Calculated properties

| formula | case | theory | peak binding force on the escaping fragment [eV/Å] | rise of the departing fragment at the greatest force [angstrom] |
|---|---|---|---|---|
| fluorinated α-Al2O3(0001) with 5.1 terminal F and 5.1 bridging F per nm² | recoil ejection of AlF from the surface, kick along the outward normal to the group AlF as a whole with ligands that it shared with its neighbours, which has 5 Al-O and 2 F-Al bonds to the surface and whose Al lies 3.24 Å below the highest atom, 1.37 nm² cell at 0 K, one trajectory after a recoil of 33.07 eV, the departing fragment being the kicked atoms with any ligands that hung on them, less any that have broken away | r²SCAN molecular dynamics | 7.61 | 0.62 |
| initially bare Al(111), then modified (added Cl: 3.6 per nm²) | recoil ejection of AlCl from the surface, kick along the outward normal to the group fragment of 1 Al and 1 Cl as a whole, which has 2 Al-Al and 2 Al-Cl bonds to the surface and whose Al lies 1.65 Å below the highest atom, 0.83 nm² cell at 0 K, one trajectory after a recoil of 2.249 eV, the departing fragment being the kicked atoms with any ligands that hung on them, less any that have broken away | r²SCAN molecular dynamics | 2.12 | 1.07 |